First-principles data

formula & symmetry & system & functional & result \\
\hline
Ge6Si5C3 & Cm & - & DFT-r2SCAN & shortest Si–neighbor distance in the first coordination shell 1.912 Å; longest Si–neighbour distance in the first coordination sphere 2.350 Å \\
MnRu$_3$ & Pmmn & +2.4% biaxial strain in the (001) plane & DFT-r2SCAN & cell parameter a 4.284 Å; b lattice parameter 5.447 Å; c lattice constant 4.543 Å; theoretical density 11.22 g cm⁻³; average distance from each atom to its closest neighbor 2.598 Å; shortest Mn–neighbor distance in the first coordination shell 2.600 Å \\
IrPt4Ni3 & I4/mmm & - & BEEF-vdW & density of states within about 0.2 eV of the Fermi energy 1.616 states/eV per atom; spin polarisation in the vicinity of the Fermi level -41.39 %; maximum site-projected spin moment 0.689 μ_B \\
Sb$_2$Al$_3$PAs$_4$ & Imm2 & - & DFT-r2SCAN & density of states within about 0.2 eV of the Fermi energy 0.338 states/eV per atom \\